DFT results

## ZrTiGe (I4/mmm, no. 139), (001) slab, 14.8-Å-thick slab
HISS results
work function Φ: 3.33 eV

## W2RuSe4 (P-1), (001) surface, 13.4 Å film
GW (G₀W₀@r²SCAN) results
calculated direct band gap: 1.225 eV

## ordered Ta<sub>0.5</sub>Nb<sub>1.5</sub>C (Pmn2<sub>1</sub>, no. 31), (100) slab, 9.2-Å-thick slab
r²SCAN+rVV10 results
work function Φ: 3.47 eV

## CaNi<sub>4</sub>Ge<sub>6</sub> (I-42m, no. 121), (001) slab, 13.1-Å-thick slab
MVS results
electronic density of states near the Fermi level (within about 0.2 eV): 0.369 states/eV per atom

## Hf<sub>2</sub>ZrNi (P4/mmm, no. 123), (110) slab, 4.5-Å-thick slab
r²SCAN+rVV10 results
electronic density of states near the Fermi level (within about 0.2 eV): 0.984 states/eV per atom

## Ta<sub>2</sub>Ni<sub>3</sub> (P4/nmm, no. 129)
r2SCAN results
ΔE<sub>f</sub>: -0.28 eV per atom

## Na<sub>2</sub>PtS<sub>2</sub> (Immm, no. 71), (010) slab, 9.9-Å-thick slab
HSEsol results
calculated band gap: 0.77 eV

## YNb<sub>2</sub>B<sub>6</sub> (P6/mmm, no. 191), (10-10) slab, 9.4-Å-thick slab
HISS results
work function Φ: 5.24 eV

## Ti<sub>3</sub>Cr<sub>2</sub>C<sub>2</sub>N<sub>3</sub> (R-3m, no. 166), neutral carbon vacancy defect, 40-atom cell, chemical potentials of the pure elements
r²SCAN+rVV10 results
remark: doubtful: it includes the strain energy of another functional's geometry
E<sub>f</sub>: 1.28 eV

## YTiNbIr<sub>2</sub> (I-4m2, no. 119), (100) slab, 6.5-Å-thick slab
PET-OMAD-S (machine-learned potential) results
surface energy σ: 1.90 J m-2

## SrCaZn2Si2 (P-3m1), (11-20) surface, 8.4 Å film
PBEsol results
remark: doubtful: this method may have relaxed the cell to another structure than the given one
electronic density of states near the Fermi level (within about 0.2 eV): 0.145 states/eV per atom

## Pt<sub>2</sub>CuAl (I4/mmm, no. 139), neutral platinum antisite on the copper site, supercell of 32 atoms
AM05 results
electronic density of states near the Fermi level (within about 0.4 eV): 0.282 states/eV per atom